First-principles data

ωB97X-D3(BJ) predicts that gaseous MnOBr2 (name: dibromooxomanganese) has a Mn-O internuclear distance of 1.553 angstrom, a Mn–Br distance (center to ligand) of 2.260 angstrom, an angle Br-Mn-Br of 126 ° and a bromine–manganese–oxygen angle of 117 °. ωB97X-D3(BJ) predicts that gaseous Mn(OH)(CO)3 (name: tricarbonyl(hydroxo)manganese) has a Mn–O distance (center to ligand) of 1.737 angstrom, a shortest center-to-ligand Mn-C distance of 1.793 angstrom, a maximum Mn–C distance (central atom to ligand) of 1.806 angstrom, an angle C-Mn-C of 90 °, a smallest carbon–manganese–oxygen angle of 117 ° and a maximum C–Mn–O valence angle of 130 °. ωB97X-D3(BJ) predicts that gaseous Mn(O2CH)2 (name: bis(formato)manganese) has a Mn–O distance (center to ligand) of 2.114 angstrom, a minimum bond angle θ(O–Mn–O) of 63 ° and a maximum O-Mn-O angle of 137 °. ωB97X-D3(BJ) gives gaseous MnOBr2⁻ (quintet, anion of: dibromooxomanganese) a Mn-O internuclear distance of 1.773 angstrom, a Mn–Br distance (center to ligand) of 2.437 angstrom, an angle Br-Mn-Br of 113 °, a smallest bromine–manganese–oxygen angle of 123 ° and a maximum Br–Mn–O valence angle of 124 °. ωB97X-D3(BJ) predicts that gaseous Mn(OH)2⁺ (quintet, cation of: dihydroxomanganese) has a Mn–O distance (center to ligand) of 1.703 angstrom and an angle O-Mn-O of 120 °. ωB97X-D3(BJ) gives gaseous MnOCl2 (name: dichlorooxomanganese) a Mn-O internuclear distance of 1.551 angstrom, a Mn–Cl distance (center to ligand) of 2.116 angstrom, an angle Cl-Mn-Cl of 125 ° and a chlorine–manganese–oxygen angle of 117 °. ωB97X-D3(BJ) gives gaseous MnO2⁻ (quintet, anion of: manganese dioxide) a Mn–O distance (center to ligand) of 1.656 angstrom and an angle O-Mn-O of 133 °.